Calculated properties

PBE0-D3(BJ) predicts that the gas-phase reaction CuBr → Cu + Br has a bond dissociation enthalpy at 298 K of 313.6 kJ/mol and a reaction entropy at 298 K and 1 bar of 93 J/(mol K). r2SCAN-D4//PBE0-D3(BJ) predicts that the gas-phase reaction SbH2(vinyl) → SbH2 + vinyl (remark: not checked against measurements) has a bond dissociation enthalpy at 298 K of 247.3 kJ/mol. r2SCAN-D4//PBE0-D3(BJ) gives the gas-phase reaction Ag(mmp) → Ag + mmp (mmp: 1-methoxy-2-methyl-2-propoxo) (remark: not checked against measurements) a bond dissociation enthalpy at 298 K of 188.6 kJ/mol. CCSD(T)//PBE0-D3(BJ) predicts that the gas-phase reaction Nb(vinyl)F4 → NbF4 + vinyl (remark: not checked against measurements) has a bond dissociation enthalpy at 298 K of 269.6 kJ/mol. ωB97M-V//PBE0-D3(BJ) predicts that the gas-phase reaction WF6(AsH3) → WF6 + AsH3 (remark: this method missed its lab check; a ligand is only loosely held) has a bond dissociation enthalpy at 298 K of 0.0 kJ/mol, a Gibbs energy of reaction at 298 K and 1 bar of -20 kJ/mol, a Gibbs energy of reaction at 500 K and 1 bar of -38 kJ/mol and a Gibbs energy of reaction at 700 K and 1 bar of -56 kJ/mol. ωB97M(2)//PBE0-D3(BJ) predicts that the gas-phase reaction SnMe3(OAc) → SnMe3 + OAc (remark: not checked against measurements) has a bond dissociation enthalpy at 298 K of 410.1 kJ/mol. PBE0-D3(BJ) predicts that the gas-phase reaction SiH3Ph → SiH3 + Ph (remark: not checked against measurements) has a bond dissociation enthalpy at 298 K of 392.5 kJ/mol and a reaction entropy at 298 K and 1 bar of 169 J/(mol K). CCSD(T)//PBE0-D3(BJ) predicts that the gas-phase reaction GeH3(OiPr) → GeH2(OiPr) + H has a bond dissociation enthalpy at 298 K of 349.6 kJ/mol.